Computed values

Q: What does DD-PBE0 on r2SCAN geometries give for a single interstitial Ir atom in a-Ga$_2$O$_3$ (q = +3 e, Fermi level in mid-gap, arithmetic mean over the global-minimum sites of the cells) (remark: not checked against measurements; a learned potential made the glass; the glass settled further in some cells)?
A: The solution energy referenced to the isolated Ir atom is -6.41 eV.

Task: estimate the DFT-r2SCAN result for RuAl (CsCl prototype), Σ5 (210)[001] symmetric tilt GB, Cu on Ru site (replacing Ru at the most open boundary site, coverage of one solute atom per 1.19 nm²) (remark: not checked against measurements).
Answer: E$_{seg}$ relative to a substitutional site in bulk RuAl (negative if bound) 0.05 eV

Q: What does RPBE//rev-vdW-DF2 give for NH$_2$NH on the (110) surface of molybdenum precovered with 1.1 C$_6$H$_6$ species per nm² (cell cross-section 1.75 nm^2) (remark: the same calculation in rev-vdW-DF2 missed its lab check on clean surfaces; the clean surface's cell may differ in width)?
A: The weakening of adsorption relative to the clean surface (positive if weaker) is 0.14 eV.

Task: estimate the r2SCAN+rVV10 result for the reaction P(SiH3)3(g) → P(SiH3)2* + SiH3* (dissociative adsorption; P(SiH3)2 goes to the Si adatom and SiH3 to the Si rest atom) at an adatom and the nearest rest atom (bare Si and bare Si) on clean Si(111) 2×2 surface with Si adatoms (periodic surface cell, 1.54 nm²) (remark: this method missed its lab check on barriers; a spin crossing wasn't calculated; the surface has already gained unpaired spins).
Answer: barrier height referenced to the adsorbed state 0.15 eV and max(E$_j$ − E$_i$) over all states i and later states j of the reaction path 0.15 eV

Q: What does G0W0@ωB97X-D3(BJ)//ωB97X-D3(BJ) give for gaseous ZnMe(hfac) (name: (hexafluoroacetylacetonato)(methyl)zinc) (remark: not checked against measurements)?
A: The binding energy of occupied level 2 counted down from the HOMO, degenerate levels counted once is 10.6 eV, the binding energy of occupied level 3 counted down from the HOMO, degenerate levels counted once is 11.2 eV, the binding energy of occupied level 4 counted down from the HOMO, degenerate levels counted once is 12.7 eV, the binding energy of occupied level 5 counted down from the HOMO, degenerate levels counted once is 13.8 eV, the binding energy of occupied level 6 counted down from the HOMO, degenerate levels counted once is 14.2 eV and the binding energy of occupied level 7 counted down from the HOMO, degenerate levels counted once is 15.1 eV.

Task: estimate the r2SCAN on HSE06 geometries result for a Ge dopant on a Hf site in hafnon (hafnium silicate) (charge +1, spin 1/2, about C1 symmetry, nucleus: Hf with 8 O at 2.06 to 2.37 Å, 2.16 Å from the atom with the most spin).
Answer: Voronoi atomic spin population ρ -0.011 electrons

Task: estimate the ωB97X-D3(BJ) result for the gas-phase reaction of Ni(CO)$_3$ with SiHCl$_3$ giving the oxidative-addition product NiH(SiCl$_3$)(CO)$_3$.
Answer: atomic charge of Ni in the first reactant from Hirshfeld population analysis -0.04 e, r(Si-H) for the reacting bond of reactant 2 1.47 Å, Si-H Mayer BO (reacting bond, reactant 2) 0.94 and silicon partial charge in reactant 2 (Hirshfeld scheme) 0.35 e

Task: estimate the CCSD(T)//ωB97X-D3(BJ) result for gaseous Nb(NtBu)(OH) (name: (tert-butylimido)(hydroxo)niobium) (remark: not checked against measurements; a ground state's spin is unsure).
Answer: VIE 6.46 eV, adiabatic IE 6.22 eV, EA (adiabatic) 0.90 eV and vertical detachment energy (VDE) of the anion 1.11 eV

Q: What does r2SCAN with half a core hole give for the O atom (of those within 4 Å) whose 1s level changes most at an O vacancy (charge +2) in amorphous 2:1:3 indium-gallium-zinc oxide (remark: such values missed their lab check; a learned potential made the glass; some sites include a lasting rearrangement of the glass)?
A: The site-averaged O K-edge onset shift ΔE$_{onset}$ for O bonded to 3 In and 1 Zn (3 sites, relative to the same atom in the defect-free cell) is -0.26 eV, the shift of the O K-edge absorption onset relative to the same atom without the defect, mean over the 5 sites bonded to 1 In, 1 Ga and 2 Zn is -0.24 eV, the site-averaged O K-edge onset shift ΔE$_{onset}$ for O bonded to 1 In and 3 Zn (7 sites, relative to the same atom in the defect-free cell) is -0.25 eV, the O K-edge XAS center-of-mass shift vs. the same atom with no defect (avg. of 30 sites) is -0.10 eV, the change in centroid energy of an atom's O K-edge absorption on introducing the defect, lowest of 30 sites is -0.64 eV and the O K-edge absorption centroid shift relative to the same atom without the defect, maximum over 30 sites is 0.49 eV.

Q: What does BEEF-vdW on rescaled rev-vdW-DF2 geometries give for substitutional Pt on one Al site 2.9 Å below the Al-terminated NiAl(100) surface (remark: the same calculation in rev-vdW-DF2 missed its lab check on pure metals)?
A: The impurity segregation energy, E(this site) − E(same site type 5.7 Å deep) is -0.59 eV.

Task: estimate the BEEF-vdW on rev-vdW-DF2 geometries result for an ordered monolayer of the thiol C6HF5S (R-SH → RS* + H*, R = pentafluorophenyl, H* on a surface anion) on bare AlN(10-10) (remark: not checked against measurements; a small difference, which magnifies errors).
Answer: energy change per molecule added on taking the packing density from 2.59 to 3.24 per nm² (negative if energy is released) -2.8 eV and energy change per molecule added on taking the packing density from 3.24 to 4.32 per nm² (negative if energy is released) -1.8 eV

Task: estimate the DFT-HSE06 result for interstitial Si in InAl3As4 [P-43m] (an ordered alloy) (remark: a lower state may be missing; this method missed its lab check).
Answer: (+2/0) charge transition level above the VBM 0.99 eV and (+2/0) charge transition level below the CBM 1.16 eV